Computed values

the reaction Ni(CH3CH(CH2)NCHCHNCH(CH3)CH3)(iPr-dad)* → Ni(iPr-dad)* + CH3CH(CH2)NCHCHNCH(CH3)CH3* on Al-terminated NiAl(100) (iPr-dad: 1,4-diisopropyl-1,4-diazabutadiene) was studied in harmonic transition-state theory on r2SCAN+rVV10//rev-vdW-DF2 (remark: the same calculation in rev-vdW-DF2 missed its lab check on barriers; the saddle has no imaginary mode on a rigid slab; DFT didn't follow the whole path), where its log10 of the forward rate constant in s⁻¹ (200 °C) equals 2.7, its log10 of the forward rate constant in s⁻¹ (300 °C) equals 4.4, its log10 of the forward rate constant in s⁻¹ (400 °C) equals 5.7 and its log10 of the backward rate constant in s⁻¹ (300 °C, per site at unit coverages) equals -5.8.

the loss of one H atom from adsorbed H$_{2}$O to the Mo(321) surface, leaving OH* and H*, at a (CH$_{3}$)$_{3}$CN precoverage of 3.0 per nm² (1.67 nm² cell) was studied in RPBE//rev-vdW-DF2 (remark: the layer rearranges into a lower form than its reference; the layer has a lower arrangement that the search missed; counts from the reactant's rearranged layer; the top may be too high, as its layer is in a higher form than the reactant's; the search may have missed a lower arrangement of the layer), where its activation barrier from the adsorbed reactant equals 0.77 eV.

Ti_Si antisite 3.4 Å below the Si/Ti-terminated TiSi(210) surface (axes b < c < a) was studied in rev-vdW-DF2 (remark: this method missed its lab check on pure metals), where its substitution energy (Ti taken from solid Ti, Si returned to solid Si) equals 2.67 eV and its segregation energy (from the like site 5.0 Å deep, negative if this site is favored) equals 0.05 eV.

Within BEEF-vdW on rev-vdW-DF2 geometries, an ordered monolayer of the alkyne C20H38 (Ge-H* + R-C≡CH → Ge-CH=CHR*, R = octadecyl) on H-terminated Ge(111) (one H per surface Ge atom) (remark: not checked against measurements; a small difference, which magnifies errors) is found to have a reaction energy per added molecule (on going from 3.61 to 4.81 per nm², negative if favourable) of -3.0 eV.

Within binary-encounter-Bethe (BEB) theory on G0W0 levels//ωB97X-D3(BJ), gaseous Ga(acac) (name: (acetylacetonato)gallium) (remark: this method missed its lab check) is found to have a peak total electron-impact ionization cross section of 18.9 Å².

Within r2SCAN+rVV10, HNMe2 adsorbed on fluorinated wurtzite ZnO(0001), with 5.6 bridging F per nm² (coverage 0.92 per nm², intact) (remark: not checked against measurements; the slab has an unscreened polarization field; a bond of the surface opens) is found to have an adsorption energy (negative if bound) of -1.68 eV.

Within optB88-vdW//rev-vdW-DF2, the reaction HfH(cyclo[CCHCHCHCH])Cp(NH)* → HfHCp(NH)* + cyclo[CCHCHCHCH]* on Hf/N-terminated HfN(100) (remark: the same calculation in rev-vdW-DF2 missed its lab check; only an estimate, as no saddle converged) is found to have an activation barrier from the adsorbed reactant of 1.38 eV.

Within r2SCAN ΔSCF on r2SCAN+rVV10 geometries, a surface In atom (bonded to 5 O, and to O of the adsorbate; 1.4 Å below the adsorbate-free surface's top heavy atom; one of 2 alike) beside the adsorbed product of the step OH* + AcOH → OAc* + H2O on surface-hydroxylated bixbyite-structured In$_{2}$O$_{3}$(111) bearing 3.4 bridge-bonded OH per nm² (coverage 0.56 per nm²) (remark: its calibration, in a metal, may not carry over; the product may have lower forms) is found to have a core-level In 3d5/2 binding energy (from the vacuum level of the adsorbate-free surface, calibrated to one measured line) of 448.36 eV.

Within r2SCAN+rVV10, a surface N atom (bonded to H and Si, and to Si of the adsorbate; donating an H bond to N; level with the adsorbate-free surface's top heavy atom) beside the adsorbed product of the step N-H* + SiH3(NSi2H6) → N-SiH2(NSi2H6)* + H2 on (0001) surface of β-Si$_{3}$N$_{4}$ with NH$_{2}$ and NH coverages of 6.0 and 6.0 nm⁻² (coverage 0.67 per nm²) (remark: the product may have lower forms) is found to have a bond length N-H of 1.02 Å, a bond length N-Si of 1.73 Å, a bond length N-Si (to the adsorbate) of 1.70 Å and a hydrogen-bond length from H to its acceptor (donated to N) of 1.98 Å.

The reaction GeH3(g) + H* → GeH4(g) (abstraction by a radical) at a surface Ge atom next to Si on hydrogen-terminated Si(001)-2×1 surface (2.36 nm² cell) was studied in HSE06-D3(BJ)//r2SCAN+rVV10 with a CCSD(T) cluster correction (remark: r2SCAN+rVV10 missed its lab check on barriers; a barrierless path may exist), where its activation barrier (from the adsorbed state) equals 0.09 eV, its transition-state energy (relative to the separated reactants) equals -0.21 eV, its reverse barrier (from the adsorbed products) equals 0.54 eV and its overall barrier (largest rise from any state to a later one, desorption included) equals 0.20 eV.

Within DFT-r2SCAN, an In atom (neighbours O at 2.07, 2.08, 2.15, 2.20 and 2.21 Å; nearest metal Zn at 2.97 Å; 7.35 Å from the defect) at an O vacancy holding one H (charge 0; as H on metal; the missing O was bonded to 2 Ga and 1 Zn; nearest metals Ga at 1.7 Å, Zn at 1.9 Å, Ga at 2.3 Å, Zn at 3.0 Å and In at 3.4 Å) in amorphous InGaZnO_x (In/Ga/Zn molar ratio 2/1/2) (remark: not checked against measurements; a learned potential made the glass; it may ionize in a larger cell; this method's Ga and In couplings were 30 to 70% too small in two measured radicals; the isotropic part lacks core polarization; this form is never the stable one in HSE06) is found to have an isotropic ¹¹⁵In hyperfine coupling of 91.7 MHz, a principal ¹¹⁵In hyperfine value (smallest in size) of 91.3 MHz, a principal ¹¹⁵In hyperfine value (middle in size) of 91.6 MHz and a principal ¹¹⁵In hyperfine value (largest in size) of 92.3 MHz.

Within ωB97M-V without VV10//ωB97X-D3(BJ), gaseous S(OiPr)2 (name: diisopropoxosulfur) (remark: not checked against measurements) is found to have a mean static electronic polarizability of 16.0 Å³.

A Pt$_\text{i}$ center in AlN (neutral, 1e20 defects/cm³, averaged over directions) was studied in r2SCAN + T-matrix and Boltzmann transport (remark: this method missed its lab check), where its lattice thermal conductivity at 300 K (with only the defect's force-constant change, as if it had no mass) equals 143 W/(m K).

Within r2SCAN on HSE06 geometries, Au$_\text{Si}$–Mn$_\text{i}$ in Si (charge +1, spin 3/2, about C3v symmetry, nucleus: Mn with 9 Si at 2.51 to 2.77 Å and 1 Au at 2.57 Å, part of the defect and with the most spin) (remark: transition-metal guests' couplings missed their lab check; may be spin-contaminated; sensitive to the k-mesh; the orbital term is left out, and may be large) is found to have an isotropic ⁵⁵Mn hyperfine coupling a of 7.78 MHz and an axial ⁵⁵Mn hyperfine coupling b (A∥ = a + 2b) of -4.60 MHz.

Within r2SCAN ΔSCF on r2SCAN+rVV10 geometries, a C atom (in C4CoO4; bonded to O and Co; one of 2 alike) of reacted Co2(CO)8 (split into 2 × C4CoO4 (on Cu)) on adsorbate-free Cu(111) (coverage 1.14 per nm²) (remark: its lab check passed, but had no case like this; other products may be lower) is found to have a core-level C 1s binding energy (from the Fermi level, calibrated to one measured line) of 286.71 eV.

An O atom (bonded to 3 In and 1 Zn at 2.12 to 2.25 Å) in amorphous InGaZnO_x (In/Ga/Zn molar ratio 2/1/3) (defect-free, quenched sample 6) was studied in r2SCAN with semicore states (remark: such values missed their lab check; a learned potential made the glass), where its quadrupole coupling C_Q of ¹⁷O equals -2.30 MHz.

Within DFT-r2SCAN, a Ga atom (bonded to 5 O; 2.56 Å from the defect) at an O vacancy (charge 0; the missing O was bonded to 1 In and 3 Ga; nearest metals Ga at 1.4 Å, In at 2.0 Å, Ga at 2.3 Å, Ga at 2.6 Å and Ga at 3.5 Å) in amorphous InGaZnO_x (In/Ga/Zn molar ratio 1/2/1) (remark: not checked against measurements; a learned potential made the glass; with the core hole its sign may differ) is found to have an initial-state Ga 1s binding-energy shift (relative to its element's mean in the defect-free film) of 0.46 eV and an initial-state Ga 1s binding-energy shift (relative to the same atom without the defect) of 0.19 eV.

AlP (F-43m) with Sn on 6.25% of the Al sites (1.5×10²¹ cm⁻³) (periodic array of neutral dopants, at the undoped r2SCAN lattice, no spin-orbit coupling) was studied in DFT-r2SCAN (remark: not checked against measurements; the Fermi level is uncertain), where its Fermi level above the conduction band edge equals 0.461 eV.

Within r2SCAN molecular dynamics, a knocked-on nitrogen atom in GaN (#186) (wurtzite structure, bonded to 4 Ga, 192-atom cell at 0 K, kicked about 3° off the line of one of its bonds, towards that neighbour, 3° from pointing at a bonded neighbour, 71° from the c axis, on a line that passes 0.1 Å from the Ga atom 1.9 Å ahead, one trajectory after a recoil of 29.7 eV) is found to have a potential energy over the perfect crystal's (at 294.33 fs) of 17.05 eV and a potential energy over the perfect crystal's (at 438.19 fs) of 14.49 eV.

Pd (#225) (in shear on (111) along [-1-12], other stresses relaxed) was studied in DFT-r2SCAN (remark: a lower, probably false magnetic state was set aside; past the first instability in r2SCAN), where its volume change (at 23.6% shear strain) equals 2.4 %, its volume change (at 24.5% shear strain) equals 2.6 %, its volume change (at 25.4% shear strain) equals 2.7 %, its volume change (at 26.2% shear strain) equals 2.9 %, its volume change (at 28% shear strain) equals 3.3 % and its volume change (at 31.5% shear strain) equals 4.0 %.

InGaZnO$_{4}$:Ge (R3m, 11.1% substitution on the Zn site, [Ge] = 1.4×10²¹ cm⁻³) (crystal with Ga and Zn in separate layers, periodic array of neutral dopants, at the undoped r2SCAN lattice, site symmetry m, no spin-orbit coupling) was studied in TASK on r2SCAN geometries (remark: the same calculation in HSE06 missed its lab check), where its Fermi level above the valence band edge equals 4.366 eV, its rise of the absorption edge equals 1.700 eV, its optical effective mass of the electrons equals 0.601 m_e and its unscreened plasma energy equals 2.50 eV.

The reaction O(surface) + Cl2(g) → 2 Cl(surface) + 1/2 O2(g) on initially bare (110)-oriented rutile GeO$_{2}$ after replacement of 5.6 × 10¹⁴ O atoms/cm² with 2 Cl per atom removed (1.07 nm² cell) was studied in r2SCAN+rVV10 (remark: not checked against measurements; a rebuilt layer, which a real surface needn't reach; sensitive to the slab's thickness), where its mean reaction energy (from zero up to this coverage) equals 0.00 eV.

An O atom (bonded to 1 In and 2 Ga at 1.86 to 2.24 Å) in amorphous InGaZnO_x (In/Ga/Zn molar ratio 2/3/1) (defect-free, quenched sample 6) was studied in r2SCAN with semicore states (remark: such values missed their lab check; a learned potential made the glass; the sign means little, as η is near 1), where its quadrupole coupling C_Q of ¹⁷O equals 6.33 MHz.

Within HSE06-D3(BJ)//r2SCAN+rVV10, the etch step *GaCl2 + Cl2(g) → *GaCl2-Cl + Cl (on 1 P), where Cl is shared with Ga (Cl2 splitting its Cl-Cl bond; once the site has reacted with 2 Cl2) on bare (110) surface of GaP (1.25 nm² cell) (remark: not checked against measurements; a barrierless path may exist; a higher saddle may lie on the way; a lower path may exist; the molecule first splits at other atoms; the saddle covers only a later part of the step) is found to have an activation barrier (from the start of the path) of 0.40 eV and a transition-state energy (relative to the separated reactants) of -3.08 eV.

Within DFT (LDA), monoclinic P21/c HfO$_{2}$ with 6.25% cation-site Tm doping and 1.56% of O sites vacant for charge compensation (stress-free, one quasi-random Hf30Tm2O63 cell) is found to have a mean static permittivity (at fixed strain) of 17.2, a lowest principal static permittivity (at fixed strain) of 14.2, a middle principal static permittivity (at fixed strain) of 17.9 and a highest principal static permittivity (at fixed strain) of 19.4.

oxygen vacancy (V_O) in the vicinity of the GeO$_{2}$/Ge(111) interface (1.4 Å into the amorphous GeO2 from interface 1, at a site bonded to 2 Ge) was studied in TASK (remark: one site in one model; one charge is only metastable; not converged with the cell's size; the same calculation in HSE06 missed its lab check), where its transition level above valence band of Ge (+2/+1) equals -0.54 eV and its transition level above valence band of Ge (+1/0) equals -1.83 eV.

V_N near the SiO$_{2}$/Al$_{0.25}$Ga$_{0.75}$N interface on the polar faces of Al$_{0.25}$Ga$_{0.75}$N (3.9 Å into the Al0.25Ga0.75N from interface 1, the metal face, (0001), of Al0.25Ga0.75N against SiO2, at a site bonded to 2 Al + 2 Ga) was studied in HISS (remark: one site in one model; includes a wider rearrangement of the stack; not converged with the cell's size; an unsure charge correction; the same calculation in HSE06 missed its lab check), where its transition level above valence band of Al0.25Ga0.75N (+3/+1) equals 1.02 eV.

One impact of a neutral 25 eV Ar atom on pristine α-Al$_{2}$O$_{3}$(0001) (incident along the normal, aimed at a point 0.1 Å from the highest Al atom, on a line that passes 0.10 Å from Al at the top and 1.61 Å from O 0.1 Å below the top, slab at 0 K) was studied in r2SCAN molecular dynamics (remark: not checked against measurements; one trajectory, not a mean), where its number of the slab's bonds left broken equals 0.00.

the CH$_{3}$NC(CH$_{2}$)NCH$_{3}$* → CH$_{3}$NC(CH$_{2}$)NCH$_{2}$* + H* step on a θ-CuAl$_{2}$(101) slab with mixed Al/Cu termination was studied in r2SCAN+rVV10//rev-vdW-DF2 (remark: the same calculation in rev-vdW-DF2 missed its lab check), where its activation barrier from the adsorbed reactant equals 1.03 eV.

a single Hf adatom at a triangular-microfacet step edge (B step) on the (111) face of Ag was studied in transition-state theory on RPBE with r2SCAN+rVV10's prefactor (remark: the same calculation in r2SCAN+rVV10 missed its lab check on barriers; the adatom is metastable, as it's lower once it enters or rearranges the surface), where its rate per path of hopping along the step's foot (25 °C) equals 1.6e+10 s⁻¹ and its rate per path of hopping along the step's foot (100 °C) equals 4.1e+10 s⁻¹.

Within r2SCAN+rVV10 on r2SCAN geometries, cleavage through a sheet of interstitial H in the (111) plane of C (Fd-3m) (9.12 H per nm² or 1 per 2 primitive cells of the plane, neutral cell, cut between atomic planes 1.54 Å apart) (remark: not checked against measurements; the guests' form in the crystal is probably only metastable) is found to have a change in the rigid work of separation per H atom (from the pure crystal's) of -5.03 eV, a peak traction (in rigid separation, estimated at r2SCAN's peak opening) of 43.0 GPa and a relative change in the peak traction (from the pure crystal's, estimated at r2SCAN's peak opening) of -60.3 %.

Within DD-PBE0 on HSE06 geometries, a Mn$_\text{Ti}$ center in anatase (TiO$_{2}$) (charge -2, spin 5/2, about D2d symmetry, nucleus: O with 2 Ti at 1.83 to 1.91 Å and 1 Mn at 2.05 Å, 2.05 Å from the atom with the most spin, mean of 4 alike) is found to have an isotropic ¹⁷O hyperfine coupling a of -9.02 MHz, an axial ¹⁷O hyperfine coupling b (A∥ = a + 2b) of -0.71 MHz, a quadrupole coupling eQVzz/h of ¹⁷O of -0.76 MHz and a net spin on the atom (in its Voronoi cell) of 0.038 electrons.